[PBEsol ΔSCF on r2SCAN geometries] 4H-SiC (No. 186), F_C–Mg_Si, 4H polytype, charge +1, on the Si site with 4 C at 1.88 to 1.89 Å and the C site with 4 Si at 1.88 to 1.90 Å, atom: F with 3 Si at 1.88 to 2.31 Å and 1 Mg at 2.06 Å, part of the defect (remark: such values missed their lab check, which had only other elements): F 1s BE shift referenced to the fluorine-on-carbon defect with charge +1 = 0.32 eV